We ran DFT (r2SCAN) on the (011) Be2Cl4S3Se3Sn3 surface (space group P2/m) (remark: perhaps lowered by a distortion) and found that its surface energy γ is 0.19 J/m2.
We ran r2SCAN+rVV10 on AlTaMoO6 (space group Cmmm) and found that its largest local moment is 0.46 Bohr magnetons, its Js is 0.00 T and its energy of the lowest non-ferromagnetic order relative to the ferromagnetic state is -7 meV per magnetic atom.
We ran hybrid DFT (HSE06) on La3Ga3Al2O12 (space group Ia-3d) and found that its calculated direct gap Eg^dir is 5.02 eV and its calculated SOC-corrected band gap is 5.02 eV.
We ran r2SCAN+rVV10 on the (100) surface of CaGa2Se4 (space group C2/m) and found that its surface energy γ is 0.12 J/m2.